Al₂O₃/As-terminated In₀.₅Ga₀.₅As(001), As dangling bond (backed by one As, one Ga and one In) with added F (charge -1; spin moment 1 μB; 0.2 Å into the In0.5Ga0.5As from the interface; nearest its centre are F at 1.4 Å, As at 1.4 Å and Al at 2.8 Å) in a stack
functional: PBEsol on HSE06 geometries
remark: atoms' shifts narrowly missed their lab check; one small model of the interface; the alloy is an ordered stand-in; the passivant doesn't stay bonded at the defect; the defect has rebonded away from its first site
change in initial-state Al 2p binding energy caused by the defect at one atom 4.1 Å from its centre: -0.33 eV
change in initial-state O 1s binding energy caused by the defect at one atom 4.4 Å from its centre: -0.28 eV
defect-induced Al 2p core-level binding energy shift (initial-state approximation, single atom at 4.7 Å from the defect centre, lower-valued of 2 groups there): -0.51 eV
initial-state Al 2p core-electron binding energy shift (ΔCEBE) induced by the defect on one atom lying 4.7 Å from its centre, the higher in value of 2 classes at that radius: -0.30 eV
change in initial-state As 3d binding energy caused by the defect at one atom 4.9 Å from its centre: -0.05 eV